DFT results

When a neutral nitrogen vacancy (VN) (site 6 of 8) in monoclinic ordered Ge1.5Si1.5N4 in No. 9 (28-site supercell, all Δμ = 0 relative to the elemental phases) is calculated with HSE06 (remark: doubtful: it includes the strain energy of another functional's geometry), the defect formation enthalpy ΔHf is 4.9 eV.

When a neutral silver-on-germanium antisite (AgGe) in orthorhombic Ag2PbGeS4 in No. 40 (32-site supercell, all Δμ = 0 relative to the elemental phases) is calculated with SCAN (remark: doubtful: it includes the strain energy of another functional's geometry), the defect formation enthalpy ΔHf is 3.3 eV.

When a neutral aluminum-on-arsenic antisite (AlAs) (site 1 of 8) in monoclinic InAl3B4As8 in No. 8 (48-site supercell, all Δμ = 0 relative to the elemental phases) is calculated with HSE06 (remark: doubtful: it includes the strain energy of another functional's geometry), the defect formation enthalpy ΔHf is 3.1 eV.

We ran PET-OMat-S (machine-learned potential) on a neutral gallium vacancy (VGa) in orthorhombic PbGaBO4 in No. 62 (28-site supercell, all Δμ = 0 relative to the elemental phases) and found that its defect formation enthalpy ΔHf is 9.0 eV.

When a neutral copper vacancy (VCu) in tetragonal Ti2WCu in No. 123 (32-site supercell, all Δμ = 0 relative to the elemental phases) is calculated with MACE-MPA-0 (machine-learned potential), the defect formation enthalpy ΔHf is 1.7 eV.

We ran GGA-PBEsol on a neutral oxygen interstitial defect (O_i) in monoclinic Ti5Pt4NiGe5 in No. 8 (45-site supercell, all Δμ = 0 relative to the elemental phases) and found that its defect formation enthalpy ΔHf is -0.6 eV.

When a neutral arsenic-on-rhodium antisite (AsRh) (4-fold site) in hexagonal MnRh6SiAs3 in No. 187 (33-site supercell, all Δμ = 0 relative to the elemental phases) is calculated with HSE06 (remark: doubtful: it includes the strain energy of another functional's geometry), the defect formation enthalpy ΔHf is 3.5 eV.

We ran HSE06+D3(BJ) on a neutral antimony self-interstitial (Sb_i) in rhombohedral Sb4Se3 in No. 166 (28-atom simulation cell, Sb-rich chemical potentials) (remark: doubtful: it includes the strain energy of another functional's geometry) and found that its defect formation enthalpy ΔHf is 1.8 eV.